Computed values

Compound	Symmetry	Case	Functional	Remark	Result	measured
SrScPt₂Ga₄	Amm2	-	PET-OMat-S (machine-learned potential)	-	V/N 19 Å³ per atom	-
Al₂SiS	I4̄2d	-	DFT (PBEsol)	-	bulk elastic modulus 69 GPa	-
K2NiF4-type Ca₂SiO₄	-	biaxially strained by +2% in the (100) plane	r²SCAN+D4	-	lowest optical-branch frequency at the BZ center (negative for an imaginary mode) 193.2 cm-1; mean clamped-ion dielectric constant 3.497; direction-averaged n(0) 1.870	unstrained Ca2SiO4 (β (larnite), P21/c): refractive index = 1.715 (at 589 nm)
Mn₂Fe₂PdCo	P2/m	-	DFT (r2SCAN)	-	lowest optical-branch frequency at the BZ center (negative for an imaginary mode) 91.36 cm-1	-
BiSbO₃	Pna2₁	-	HSE06+BSE	-	BSE refractive index at 589 nm 2.479	-
ilmenite NaNbO₃	-	-	PBE0	-	calculated band gap 6.4 eV	NaNbO3 (Pbcm): band gap = 3.28 eV (approximate)
CaMg2P2O8	P-3	-	DFT (r2SCAN)	-	ΔEf -2.9 eV per atom	-
WRu3Si4	R3	-	DFT-LDA	-	V/N 13 Å³ per atom	-
Sc₂HfO₅	C2/c	-	DFT (PBEsol)	-	lowest optical-branch frequency at the BZ center (negative for an imaginary mode) 107.3 cm-1; mean clamped-ion dielectric constant 4.650; direction-averaged n(0) 2.156	-
ZrSe₂I₂	C2/m	(001) biaxial strain, ε∥ = +2%, ε⊥ = 0	r²SCAN+D3(BJ)	without LO-TO splitting	highest optical phonon frequency at Γ 320 cm-1	-
YVOSe₂	C2/m	P = 5 GPa	DFT (r2SCAN)	-	cell parameter a 11.44 angstrom; cell parameter along the b axis 3.642 angstrom; c-axis lattice parameter 8.237 angstrom; ρ 6.082 g/cm3; ⟨dNN⟩ 2.301 angstrom; shortest V–X distance (X in the first shell) 1.983 angstrom	-
ZnZr₆Sn	P6̄m2	-	DFT-LDA	-	density of states N(E) averaged over approximately EF ± 0.2 eV 0.862 states/eV per atom	-